formula  case  theory  remark  result
Mo1 Re1 Se6 Ta1  As at the Se position (As_Se) (next to 1 Mo and 2 Re) in a sheet, substitution level 1/18  DFT-r2SCAN  doubtful  CBM depth below vacuum 5.20 eV
A15 Mo₃Si  Rh at the Mo position (Rh_Mo), substitution level 1/24  SOGGA  -  energy of substitution 0.79 eV